Computed values

hybrid DFT (HSE06) run on Bi₂SrBaO₅ (Pnma) (remark: doubtful: it includes the strain energy of another functional's geometry) finished: formation energy referenced to the Pnma phases of Sr₂Bi₂O₅ and Ba₂Bi₂O₅ = 0.416 meV per atom